Formula  Space group  System  Functional  V/N [A^3/atom]
Cd₂HgS₂Se  P3m1, no. 156  +0.8% biaxial strain in the (0001) plane  DFT-r2SCAN  27.0
Ga₆AlN₇  C2/m, no. 12  +1% biaxial strain in the (100) plane  DFT-PBE  9.7